First-principles data

According to HSE06, the sulfur vacancy (V_S) in pyrite-type CdS2 has a trap level Et − Ev (0/4−) of 1.50 eV and a trap depth Ec − Et (0/4−) of 0.70 eV.

According to HSE06, interstitial iron (Fe_i) in β-Ga2O3 (remark: further charges may be stable) has a trap level Et − Ev (4+/3+) of 0.14 eV, a trap depth Ec − Et (4+/3+) of 4.07 eV, a trap level Et − Ev (3+/2+) of 1.73 eV, a trap depth Ec − Et (3+/2+) of 2.48 eV, a trap level Et − Ev (2+/+) of 3.43 eV and a trap depth Ec − Et (2+/+) of 0.78 eV.